| Crystal | Symmetry | Case | Theory | Result |
|---|---|---|---|---|
| monoclinic SrAlSiN₃ | P2₁, monoclinic | (101) face | DFT (r2SCAN) | γ_surf 1.57 J/m2 |
| In3GaO6 | R-3 | - | TASK | calculated E_g,dir^TASK − E_g,fund^TASK 0.09 eV |